First-principles data

At the hybrid DFT (HSE06) level, TlAlPAs (space group Cc) shows a mean atomic volume of 25 Å³ per atom.